First-principles data

With DFT (PBEsol), we obtain for a neutral O vacancy (next to 1 W) in ordered W₀.₅Mo₀.₅O₃ (P4mm, tetragonal) (32-atom cell) (remark: doubtful) a total magnetic moment per cell of 0.194 μ_B and a highest spin magnetic moment among all atomic sites of 0.025 μ_B.

With DFT (PBEsol), we obtain for Si-site Sb in β-NaFeO2-type magnesium silicon nitride (12.5% Sb) a total magnetic moment per cell of 0.999 μ_B and a highest spin magnetic moment among all atomic sites of 0.176 μ_B.

With DFT (r2SCAN), we obtain for a neutral Zn vacancy in kesterite CZTS (32-atom cell) (remark: doubtful: the moment doesn't fit the electron count, so bands are partly filled on this k-mesh) a total magnetic moment per cell of 0.601 μ_B and a highest spin magnetic moment among all atomic sites of 0.053 μ_B.

With DFT (PBE), we obtain for a neutral Co vacancy in cobalt blue (CoAl₂O₄) (28-atom cell) a total magnetic moment per cell of 3.027 μ_B and a highest spin magnetic moment among all atomic sites of 2.856 μ_B.

Calculations on O substituting for F (site 2 of 4) in CsAs4F13 (I-4) (1 in 26) with DFT (PBEsol) yield a total magnetic moment per cell of 1 μ_B and a highest spin magnetic moment among all atomic sites of 0.153 μ_B.

Calculations on a neutral As vacancy (site 1 of 4) in ordered GaP₀.₂As₀.₈ (Cm, monoclinic) (30-atom cell) with PBEsol+D3(BJ) (remark: doubtful) yield a total magnetic moment per cell of 0.068 μ_B and a highest spin magnetic moment among all atomic sites of 0.006 μ_B.

Calculations on a neutral H interstitial defect in BaAgBi (P6₃/mmc, hexagonal) (24-atom cell) with DFT (r2SCAN) (remark: doubtful: the moment doesn't fit the electron count, so bands are partly filled on this k-mesh) yield a total magnetic moment per cell of 0.505 μ_B and a highest spin magnetic moment among all atomic sites of 0.068 μ_B.

With DFT-LDA, we obtain for a neutral Al vacancy (site 4 of 4) in Al4N3P (Pm) (under +1.5% of biaxial strain in the (001) plane (on the ordered crystal's own axes), 32-atom cell) a total magnetic moment per cell of 0.990 μ_B and a highest spin magnetic moment among all atomic sites of 0.126 μ_B.

With PBE+D3, we obtain for I-site Te (next to 2 Cd) in ordered Cd₀.₅Hg₀.₅I₂ (P4̄m2, tetragonal) (12.5% Te) (remark: doubtful) a total magnetic moment per cell of 1 μ_B and a highest spin magnetic moment among all atomic sites of 0.841 μ_B.

Calculations on Os-site Re in SrCaOsH₆ (F4̄3m, cubic) (1 in 4) with DFT (r2SCAN) yield a total magnetic moment per cell of 1 μ_B and a highest spin magnetic moment among all atomic sites of 0.904 μ_B.

Calculations on P substituting for S (next to 2 Cd and 4 Mg) in MgCdS2 (P4/mmm) (1 in 16) with WC (remark: doubtful) yield a total magnetic moment per cell of 0.194 μ_B and a highest spin magnetic moment among all atomic sites of 0.058 μ_B.

Calculations on a neutral Sc interstitial in ScInSi2O7 (C2) (33-atom cell) with DFT (PBEsol) yield a total magnetic moment per cell of 1 μ_B and a highest spin magnetic moment among all atomic sites of 0.415 μ_B.